First-principles data

copper metavanadate (CuV₂O₆) (P1̄, No. 2)
functional: Boltzmann equation in r2SCAN+U
remark: without scattering by spins
ratio of the best direction's lattice thermal conductivity to the worst's at 300 K by the Boltzmann equation in r2SCAN+U: 2.88
lattice thermal conductivity in its worst direction at 300 K by the Boltzmann equation in r2SCAN+U: 2.69 W/(m K)
mean lattice thermal conductivity at 300 K by the Boltzmann equation in r2SCAN+U: 5.15 W/(m K)
mean lattice thermal conductivity in r2SCAN+U at 300 K in grains of 20 nm: 3.47 W/(m K)

DyAuIn (P6̄2m, No. 189)
functional: r²SCAN
density: 11.62 g/cm³
energy above competing phases: -63 meV/atom
states at Fermi level: 0.33 per eV per atom

AlICl₂ (C2/m, No. 12), carriers: electrons
functional: HSE06 with spin-orbit coupling where it matters
mean electron mass: 0.53 electron masses

SrMg₂Au (Cmcm, No. 63)
functional: r²SCAN
bulk modulus: 38 GPa

HgZnO₂ (R3̄m, No. 166)
functional: HSE
lattice thermal conductivity along a at 300 K by the Boltzmann equation in HSE06: 5.08 W/(m K)
lattice thermal conductivity along b at 300 K by the Boltzmann equation in HSE06: 5.08 W/(m K)
lattice thermal conductivity along c at 300 K by the Boltzmann equation in HSE06: 10.72 W/(m K)
free path beyond which half of the heat is carried at 300 K by the Boltzmann equation in HSE06: 23.1 nm
mean lattice thermal conductivity with one isotope of each element at 300 K by the Boltzmann equation in HSE06: 7.01 W/(m K)
share of the heat-carrying phonons' scattering that is by four-phonon collisions at 300 K by the Boltzmann equation in HSE06: 9.3 %

HfZr3C2 (R-3m)
functional: r²SCAN
bulk modulus: 138 GPa

beta-Ga2O3 (C2/m)
functional: r²SCAN
lattice thermal conductivity in its best direction at 300 K by the Boltzmann equation in r2SCAN: 22.23 W/(m K)
rise in the lattice thermal conductivity in r2SCAN at 300 K with one isotope of each element: 1.0 %

ErMg₅Rh₆ (Cmmm, No. 65)
functional: r²SCAN
density: 8.12 g/cm³
energy above competing phases: -1 meV/atom
states at Fermi level: 0.43 per eV per atom

CdAlSbSe (R3m)
functional: r2SCAN+rVV10
energy of formation: -0.51 eV per atom

Mg2In7 (P-31m)
functional: r²SCAN
net moment: 0.00 μB per atom

Sc₂In₂Se (R3̄m, No. 166)
functional: r²SCAN
bulk modulus: 62 GPa

La5GeTe4 (I4/m)
functional: the Boltzmann equation for a metal (r2SCAN, scaled by Ziman's formula, with PBEsol's spin-orbit correction)
phonon-limited resistivity at 77 K by Ziman's formula in r2SCAN, with any correction for spin-orbit coupling: 5.83 μΩ cm